DFT results

r2SCAN predicts that NbZr5N5H2 [P63mc, #186] has a volume of 11.2 Å³ per atom.